First-principles data

* aqueous [YF2(OH)(H2O)4], capped octahedral, singlet: B3LYP-D4/C-PCM with no outer waters shortest bond length from Y to F 2.130 Å, longest bond length from Y to F 2.136 Å, bond length from Y to hydroxide 2.212 Å, shortest bond length from Y to water 2.483 Å, longest bond length from Y to water 2.521 Å